Computed values

- Cl-passivated Si(100)-2×1 with each dimer atom bonded to one Cl, reaction RuO4 → RuO3* + O* (opening one of the surface's Si-Si bonds, with one of its O inserted into a bond of the surface), 1.18 nm² cell, gas at 10 Pa: transition-state theory on rev-vdW-DF2//r²SCAN+rVV10 (remark: this method missed its lab check on sticking probabilities; a higher saddle may lie on the way; a lower, reacted state exists; a structure isn't fully relaxed; other bonds change too; the product isn't quite the equation's) log₁₀ of the net reaction rate per surface site (s⁻¹) at 150 °C, side reactions ignored 4.3, log₁₀ of the net reaction rate per surface site (s⁻¹) at 250 °C, side reactions ignored 4.3, log₁₀ of the net reaction rate per surface site (s⁻¹) at 350 °C, side reactions ignored 4.2, log₁₀ of the net reaction rate per surface site (s⁻¹) at 450 °C, side reactions ignored 4.2
- hydroxylated rutile SnO2(110) with terminal and bridging OH at 4.7 and 4.7 per nm² respectively, reaction O-H* + MoCl5 → O-MoCl4* + HCl at a full inhibitor layer of (dimethylamino)trimethylsilane (bound by SiMe3(NMe2) + H* → SiC3H9* + C2H7N; 2.3 per nm²), 1.29 nm² cell, gas at 10 Pa: transition-state theory on HSE06-D3(BJ)//r²SCAN+rVV10 (remark: not checked against measurements; a higher saddle may lie on the way; from a constrained structure, not a true saddle; sensitive to the slab's thickness; with estimated vibrations) log₁₀ of the net reaction rate per surface site (s⁻¹) at 250 °C, side reactions ignored -13.6, log₁₀ of the net reaction rate per surface site (s⁻¹) at 400 °C, side reactions ignored -10.7, log₁₀ of the net reaction rate per surface site (s⁻¹) at 550 °C, side reactions ignored -8.8
- bare Cu(111) slab, reaction [C6H6O3P]* + HfCl4 → Cl* + [C6H6O3P]HfCl3* at a full inhibitor layer of phenylphosphonic acid (bound by PhPO3H2 → PC6H6O3* + ½ H2; 4.7 per nm²), 1.48 nm² cell, gas at 10 Pa: transition-state theory on r²SCAN+rVV10 (remark: not checked against measurements; a higher saddle may lie on the way; from a constrained structure, not a true saddle; includes a rearrangement of the surface; the product can fall back, so it assumes a further step that takes 1 s; with estimated vibrations) log₁₀ of the net reaction rate per surface site (s⁻¹) at 150 °C, side reactions ignored -16.7, log₁₀ of the net reaction rate per surface site (s⁻¹) at 250 °C, side reactions ignored -16.0, log₁₀ of the net reaction rate per surface site (s⁻¹) at 350 °C, side reactions ignored -15.5
- bare Rh(111) slab, reaction [C5H14NSi]* + HfCl4 → Cl* + [C5H14NSi]HfCl3* at a full inhibitor layer of (dimethylamino)trimethylsilane (bound by SiMe3(NMe2) → SiC5H14N* + ½ H2; 2.0 per nm²), 0.99 nm² cell, gas at 10 Pa: transition-state theory on r²SCAN+rVV10 (remark: not checked against measurements; r2SCAN+rVV10's magnetism here may be an artefact; the product can fall back, so it assumes a further step that takes 1 s; with estimated vibrations) log₁₀ of the net reaction rate per surface site (s⁻¹) at 150 °C, side reactions ignored -13.2, log₁₀ of the net reaction rate per surface site (s⁻¹) at 250 °C, side reactions ignored -13.1, log₁₀ of the net reaction rate per surface site (s⁻¹) at 350 °C, side reactions ignored -13.0
- bare TiSi2(001) in the C54 phase, reaction C2H5O* → C2H4 + OH* at a full inhibitor layer of ethanol (bound by EtOH → C2H5O* + H*; 5.1 per nm²), 1.57 nm² cell: transition-state theory on optB88-vdW//r²SCAN+rVV10 (remark: r2SCAN+rVV10 missed its lab check on layers' densities and losses; a lower path may exist; the loss may only thin the layer; the slab has a lower form) log₁₀ of the net reaction rate per surface site (s⁻¹) at 150 °C, side reactions ignored -4.4, log₁₀ of the net reaction rate per surface site (s⁻¹) at 250 °C, side reactions ignored -1.1, log₁₀ of the net reaction rate per surface site (s⁻¹) at 350 °C, side reactions ignored 1.1, log₁₀ of the net reaction rate per surface site (s⁻¹) at 450 °C, side reactions ignored 2.8
- bare TiN(100), reaction Mo(CO)6 → Mo(CO)5* + CO*, 1.16 nm² cell, gas at 10 Pa: transition-state theory on r²SCAN+rVV10 (remark: this method missed its lab check on sticking probabilities; a higher saddle may lie on the way; an unconfirmed saddle; the product can fall back, so it assumes a further step that takes 1 s) log₁₀ of the net reaction rate per surface site (s⁻¹) at 150 °C, side reactions ignored 4.2, log₁₀ of the net reaction rate per surface site (s⁻¹) at 250 °C, side reactions ignored 4.2, log₁₀ of the net reaction rate per surface site (s⁻¹) at 350 °C, side reactions ignored 3.8, log₁₀ of the net reaction rate per surface site (s⁻¹) at 450 °C, side reactions ignored 1.5
- Cu2O(100) with 5.6 bridging OH per nm² (a model of copper's native oxide), carrying the product of O-H* + Ru(EtCp)(dmpd) → O-Ru(EtCp)* + Hdmpd, reaction Ru(EtCp)* + H2 → RuH* + EtCpH, 1.43 nm² cell, gas at 10 Pa: transition-state theory on r²SCAN+rVV10 (remark: not checked against measurements; a spin crossing wasn't calculated; the precursor's own reaction is doubtful; the product can fall back, so it assumes a further step that takes 1 s) log₁₀ of the net reaction rate per surface site (s⁻¹) at 150 °C, side reactions ignored -12.3, log₁₀ of the net reaction rate per surface site (s⁻¹) at 250 °C, side reactions ignored -12.0, log₁₀ of the net reaction rate per surface site (s⁻¹) at 350 °C, side reactions ignored -11.3, log₁₀ of the net reaction rate per surface site (s⁻¹) at 450 °C, side reactions ignored -8.7
- a-Al2O3 with 7.2 F/nm², reaction Ru(tmm)(CO)3 → Ru(tmm)(CO)2* + CO (Ru(tmm)(CO)3 = tricarbonyl(trimethylenemethane)ruthenium) at a full inhibitor layer of aniline (bound by aniline → aniline*; 0.9 per nm²), 1.11 nm² cell, gas at 10 Pa: transition-state theory on rev-vdW-DF2//r²SCAN+rVV10 (remark: not checked against measurements; an unconfirmed saddle; one patch of a glass that a learned potential made; the slab has a lower form; with estimated vibrations) log₁₀ of the net reaction rate per surface site (s⁻¹) at 150 °C, side reactions ignored -16.4, log₁₀ of the net reaction rate per surface site (s⁻¹) at 250 °C, side reactions ignored -13.4, log₁₀ of the net reaction rate per surface site (s⁻¹) at 350 °C, side reactions ignored -11.4
- H-passivated Ge(100)-2×1 with each dimer atom bonded to one H, reaction Ge-H* + MoOCl4 → Ge-Cl* + MoHOCl3, 1.28 nm² cell, gas at 10 Pa: transition-state theory on r²SCAN+rVV10 (remark: this method missed its lab check on sticking probabilities; an electron probably moves on adsorption) log₁₀ of the net reaction rate per surface site (s⁻¹) at 150 °C, side reactions ignored 0.1, log₁₀ of the net reaction rate per surface site (s⁻¹) at 250 °C, side reactions ignored 0.0, log₁₀ of the net reaction rate per surface site (s⁻¹) at 350 °C, side reactions ignored 0.0, log₁₀ of the net reaction rate per surface site (s⁻¹) at 450 °C, side reactions ignored 0.0
- bare Mo(110) slab, reaction Al(iBu)3 → Al(iBu)2* + iBu* (Al(iBu)3 = triisobutylaluminium) at a full inhibitor layer of aniline (bound by aniline → C6H6N* + ½ H2; 2.6 per nm²), less one molecule per cell,, 1.54 nm² cell, gas at 10 Pa: transition-state theory on optB88-vdW//r²SCAN+rVV10 (remark: not checked against measurements; the product can fall back, so it assumes a further step that takes 1 s; with estimated vibrations) log₁₀ of the net reaction rate per surface site (s⁻¹) at 150 °C, side reactions ignored -0.5, log₁₀ of the net reaction rate per surface site (s⁻¹) at 250 °C, side reactions ignored -0.5, log₁₀ of the net reaction rate per surface site (s⁻¹) at 350 °C, side reactions ignored -1.7
- α-cristobalite SiO2(101) with 4.9 single silanols per nm², reaction Ru(tmm)(CO)3 → Ru(tmm)(CO)2* + CO (Ru(tmm)(CO)3 = tricarbonyl(trimethylenemethane)ruthenium) at a full inhibitor layer of (dimethylamino)trimethylsilane (bound by SiMe3(NMe2) + H* → SiC3H9* + C2H7N; 2.5 per nm²), 1.63 nm² cell, gas at 10 Pa: transition-state theory on HSE06-D3(BJ)//r²SCAN+rVV10 (remark: not checked against measurements; with estimated vibrations) log₁₀ of the net reaction rate per surface site (s⁻¹) at 150 °C, side reactions ignored -26.8, log₁₀ of the net reaction rate per surface site (s⁻¹) at 250 °C, side reactions ignored -21.7, log₁₀ of the net reaction rate per surface site (s⁻¹) at 350 °C, side reactions ignored -18.2
- bare Co(0001) slab, reaction CoCp(CO)2 → Co(C5H5)(CO)* + CO* (CoCp(CO)2 = dicarbonyl(cyclopentadienyl)cobalt) at a full inhibitor layer of aniline (bound by aniline → C6H6N* + ½ H2; 2.0 per nm²), 1.47 nm² cell, gas at 10 Pa: transition-state theory on optB88-vdW//r²SCAN+rVV10 (remark: not checked against measurements; from a constrained structure, not a true saddle; the inhibitors move aside, over an unknown barrier; the top may be a constrained point on the way into the layer; with estimated vibrations) log₁₀ of the net reaction rate per surface site (s⁻¹) at 150 °C, side reactions ignored 2.3, log₁₀ of the net reaction rate per surface site (s⁻¹) at 250 °C, side reactions ignored 1.6, log₁₀ of the net reaction rate per surface site (s⁻¹) at 350 °C, side reactions ignored 1.2
- bare W(110) slab, reaction MoO2(acac)2 → C10H13MoO6* + H* (by C-H scission; MoO2(acac)2 = bis(acetylacetonato)dioxomolybdenum) at a full inhibitor layer of acetylacetone (enol) (bound by Hacac → C5H7O2* + ½ H2; 2.7 per nm²), 1.48 nm² cell, gas at 10 Pa: transition-state theory on r²SCAN+rVV10 (remark: not checked against measurements; assumes that the H is carried off; with estimated vibrations) log₁₀ of the net reaction rate per surface site (s⁻¹) at 150 °C, side reactions ignored -10.0, log₁₀ of the net reaction rate per surface site (s⁻¹) at 250 °C, side reactions ignored -9.3, log₁₀ of the net reaction rate per surface site (s⁻¹) at 350 °C, side reactions ignored -8.7
- bare Ru(0001) slab, reaction Ru(EtCp)2 → C14H17Ru* + H* (by C-H scission; Ru(EtCp)2 = bis(ethylcyclopentadienyl)ruthenium) at a full inhibitor layer of imidazole (bound by imidazole → C3H3N2* + ½ H2; 4.4 per nm²), less one molecule per cell,, 1.57 nm² cell, gas at 10 Pa: transition-state theory on optB88-vdW//r²SCAN+rVV10 (remark: not checked against measurements; assumes that the H is carried off; with estimated vibrations) log₁₀ of the net reaction rate per surface site (s⁻¹) at 150 °C, side reactions ignored 3.9, log₁₀ of the net reaction rate per surface site (s⁻¹) at 250 °C, side reactions ignored 3.2, log₁₀ of the net reaction rate per surface site (s⁻¹) at 350 °C, side reactions ignored 2.5
- hydroxylated m-HfO2(-111) (2.3 terminal OH/nm², 2.3 bridging OH/nm²), reaction C4H9S* + H* → BuSH at a full inhibitor layer of butanethiol (bound by BuSH + OH* → C4H9S* + H2O; 3.8 per nm²), 1.31 nm² cell: transition-state theory on rev-vdW-DF2//r²SCAN+rVV10 (remark: r2SCAN+rVV10 missed its lab check on layers' densities and losses; the loss may only thin the layer; the saddle may be that of another motion) log₁₀ of the net reaction rate per surface site (s⁻¹) at 150 °C, side reactions ignored -0.2, log₁₀ of the net reaction rate per surface site (s⁻¹) at 250 °C, side reactions ignored 3.4, log₁₀ of the net reaction rate per surface site (s⁻¹) at 350 °C, side reactions ignored 5.8, log₁₀ of the net reaction rate per surface site (s⁻¹) at 450 °C, side reactions ignored 7.4
- hydroxylated hexagonal La2O3(0001), with 10.0 OH per nm², reaction Ru(tmm)(CO)3 → RuC7H6O3* (in which the surface's O-H bond parts; Ru(tmm)(CO)3 = tricarbonyl(trimethylenemethane)ruthenium) at a full inhibitor layer of aniline (bound by aniline + OH* → C6H6N* + H2O; 3.3 per nm²), less one molecule per cell,, 1.20 nm² cell, gas at 10 Pa: transition-state theory on r²SCAN+rVV10 (remark: not checked against measurements; other bonds change too; the product can fall back, so it assumes a further step that takes 1 s; the slab has a lower form; the surface has many forms, and lower ones may exist; with estimated vibrations) log₁₀ of the net reaction rate per surface site (s⁻¹) at 150 °C, side reactions ignored -7.6, log₁₀ of the net reaction rate per surface site (s⁻¹) at 250 °C, side reactions ignored -9.1, log₁₀ of the net reaction rate per surface site (s⁻¹) at 350 °C, side reactions ignored -10.0